DFT results

compound  symmetry  case  method  remark  result  measured
HfTaSi  -  thin (001)-oriented layer, thickness ≈ 7 Å, indices referred to the ordered cell, Ti substituted for the outermost Hf  PBEsol  -  density of states within about 0.2 eV of the Fermi energy 0.714 states/eV per atom  -
ordered TaSi0.5Ge1.5  Amm2  -  HSE06  -  calculated VBM–CBM gap 0.00 eV  TaSi0.5Ge1.5 (alloy): band gap = 0 eV (metallic, no gap)
HfZr5RuS  P1  -  PBEsol  -  density of states within about 0.4 eV of the Fermi energy 0.747 states/eV per atom; mixing enthalpy with respect to P-1 Zr6RuS and P-1 Hf6RuS -4.945 meV per atom  -
Na4AgI5  R-3m  V_I^× center (site 2 of 3), 30-atom supercell  r2SCAN  -  average displacement of first-nearest-neighbor atoms away from the defect site -0.093 angstrom; maximum change in position of a host atom 0.110 angstrom  -
Ba2MgSeO6  Fm-3m  -  r2SCAN  -  electron band mass 0.33 m_e  -
Ag3Ga2AlSe6  I-4  -  HSE06  -  calculated width of the largest electronic gap close to EF 1.695 eV; calculated electronic gap between occupied and empty levels 1.695 eV  -
BaAuGa2 (11-20)  R-3m  8.8 Å thin film  HSE06  doubtful: it includes the strain energy of another functional's geometry  surface energy σ 0.61 J m-2  -
V3C2Si  P63/mmc  Al_Si center, site fraction 1/8  PET-OMAD-S (machine-learned potential)  -  substitutional energy 0.23 eV  -
TaMoN (010)  Cm  4.4 Å thin film  r²SCAN+D3(BJ)  -  WF 3.66 eV  -
Cd2Hg8S5Se5  P1  Cl_Se center (site 2 of 5), site fraction 1/10  r2SCAN  -  a-axis lattice constant 4.289 angstrom; cell length b 8.623 angstrom; unit-cell edge length c 15.41 angstrom; doped-site bond distance d_avg, averaged over the 4 nearest neighbours 2.900 angstrom; ΔV_atom/V_atom 1.080 %  -
Sc2MnTeO8  Cmmm  -  HSE06  -  calculated width of the largest electronic gap close to EF 2.270 eV; calculated electronic gap between occupied and empty levels 2.270 eV; max. atomic spin moment ms 2.773 Bohr magnetons  -
Ba2TiSe4 (100)  I4/mmm  4.9 Å thin film  PBEsol  -  CBM depth below vacuum 3.58 eV  -
WRh2  Pnma  (010) surface, 8.7 Å film  WC  -  WF 4.85 eV  -
Pd3Ni  P63/mmc  (0001) surface, 6.6 Å film  r2SCAN  -  max. atomic spin moment ms 1.217 Bohr magnetons  -
Sr5Se4Te  I4/m  (100) surface, 5.0 Å film  r2SCAN  -  ionization potential 4.69 eV  -
RhCo2Ni3Al6  Amm2  -  PBEsol+DMFT  -  maximum PM-phase persistent d-shell moment 0.208 Bohr magnetons; largest instantaneous d-electron local moment 1.335 Bohr magnetons  -
Ga5Ge (100)  Cmmm  11.7 Å thin film  vdW-DF3-opt2  -  WF 4.41 eV  -
Cd2Hg2SSe3  R3m  Te substituting for Se (next to 3 Cd and 1 Hg), 1 in 12  vdW-DF3-opt2  doubtful: it includes the strain energy of another functional's geometry  substitutional energy 0.43 eV  -
ScZr4N5  -  thin (110)-oriented layer, approx. thickness: 10 Å, orientation: {210} (parent cubic basis), substitution: C for outermost N  rev-vdW-DF2  -  WF 3.39 eV  -
PdAu3In2  C2/m  Cd substituting for Au (next to 8 Au, 3 In and 1 Pd), 1 in 18  r2SCAN  -  density of states within about 0.4 eV of the Fermi energy 0.298 states/eV per atom  -
Cs2TlMnCl6  Fm-3m  -  r2SCAN  -  mean atomic volume 30.5 Å3/atom  -
Mg2NbPd3  P4/mmm  -  PET-OMat-S (machine-learned potential)  -  heat of formation -0.56 eV/atom  -
WMo3Se6Te2  Cm  -  r²SCAN+rVV10  -  a-axis lattice constant 6.720 angstrom; cell length b 26.93 angstrom; unit-cell edge length c 3.360 angstrom  -
Na4MgSiGeSe6  P1  -  r2SCAN  -  harmonic average of the effective mass of holes over crystal directions 1.156 m_e; mixing enthalpy with respect to C2 Na4MgSi2Se6 and C2 Na4MgGe2Se6 -1.644 meV per atom  -
TaVGe  P-62m  Ti substituting for V, 1 in 9  SevenNet-l3i5 (machine-learned potential)  -  substitutional energy -0.49 eV  -
Ta2N  P-31m  -  AM05  -  density of states within about 0.4 eV of the Fermi energy 0.376 states/eV per atom  -
Ba2TiO4  P21/c  Bi_Ba center (8-fold site), site fraction 1/8  r²SCAN+rVV10  doubtful: it includes the strain energy of another functional's geometry  substitutional energy 6.05 eV  -
Pd3Au3Ga2 (10-10)  P-62m  12.2 Å thin film  r2SCAN  -  density of states within about 0.2 eV of the Fermi energy 0.394 states/eV per atom  -
Ba3Nb2O7  I4/mmm  Fe_Nb center, site fraction 1/4  PBEsol  -  density of states within about 0.4 eV of the Fermi energy 0.208 states/eV per atom; spin polarisation near the Fermi level -58.40 %; net μ_spin per cell 3.72 Bohr magnetons; max. atomic spin moment ms 3.545 Bohr magnetons  -
NiAs-type MgTe  -  Cl_Te center, site fraction 1/36  PET-OMat-S (machine-learned potential)  -  substitutional energy -0.94 eV  -
InAlPSb  Pmm2  Sn_In center (site 3 of 3), site fraction 1/6  HSE06  -  calculated width of the largest electronic gap close to EF 0.561 eV; calculated electronic gap between occupied and empty levels 0.000 eV  -
LaCoAl  Pbcm  Pd_Co center, site fraction 1/8  PBEsol  -  substitutional energy -1.20 eV  -